DFT results

crystal; symmetry; system; theory; remark; result
amorphous BScO3 on GaN; -; -; r2SCAN with hybrid band edges; "a learned potential made the glass; this method failed a lab check: barrier for electrons"; electron barrier height 3.04 eV
BaSe(100) grown on Ba3GeO(010); -; -; r2SCAN+rVV10 with HSE06 band edges; -; "valence band lineup (film measured from the substrate) -2.69 eV; conduction band lineup (film measured from the substrate) -0.606 eV"
triclinic SrLa4AcGa5HfO18; P1, No. 1; no spin; r2SCAN; -; theoretical VBM–CBM gap 4.53 eV
NaSc26Bi13; I4/mmm; partner: MgO(001); r2SCAN; -; r²SCAN work of adhesion W_ad with MgO(001) 1.69 J/m²
Y3Ge5 on AlAs(001); -; -; r2SCAN; -; γ_int -0.164 J/m²
Pt(111)/YAlO3(100) interface; -; -; r2SCAN+rVV10; -; "d_min (film–substrate) 2.07 angstrom; interfacial dipole energy 1.37 eV"
PdAs2(100) on Zn2SnO4(001) [spinel (100)]; -; -; r2SCAN+rVV10 with HSE06 band edges; this method failed a lab check: a barrier's change between two metals on one substrate; "E_c − E_F at the interface 0.226 eV; E_F − E_v at the interface 2.59 eV"
MgTiO3(10-14)/BaZrO3(110) interface; -; -; r2SCAN+rVV10; -; "work of separation 1.39 J/m²; d_min (film–substrate) 1.78 angstrom; interfacial dipole energy 0.820 eV"
P-3m1 HfTe2(0001) on F-43m AlAs(111)B, fit 3; -; -; r2SCAN+rVV10; -; "d_min (film–substrate) 3.06 angstrom; interfacial dipole energy -0.249 eV"
ScGe(111)/ScSi(111) interface; -; -; r2SCAN+rVV10; -; "work of separation 2.73 J/m²; d_min (film–substrate) 2.50 angstrom; junction contact potential 0.0499 eV"
P42/mnm IrO2(110) on P4mm BaTiO3(100); -; -; r2SCAN+rVV10 with HSE06 band edges; this method failed a lab check: a barrier's change between two metals on one substrate; "E_c − E_F at the interface 1.26 eV; E_F − E_v at the interface 2.02 eV"
MgCl2(0001)/WS2(0001) interface; -; -; r2SCAN+rVV10; -; "work of separation 0.220 J/m²; d_min (film–substrate) 3.50 angstrom; interfacial dipole energy -0.0329 eV"
Al(111)/ZnF2(110) interface, lattice match 4; -; -; r2SCAN+rVV10; -; "d_min (film–substrate) 1.87 angstrom; interfacial dipole energy -0.936 eV"
Fm-3m NaBr(110) on Ia-3d Y3Al5O12(110); -; -; r2SCAN+rVV10; -; d_min (film–substrate) 2.16 angstrom
Al(100)/HfSiO4(110) interface; -; -; r2SCAN+rVV10; this method failed a lab check: work of separation; work of separation 0.841 J/m²
orthorhombic DyScRu4Si2C2; Amm2, No. 38; -; r2SCAN; -; enthalpy of formation -0.65 eV atom⁻¹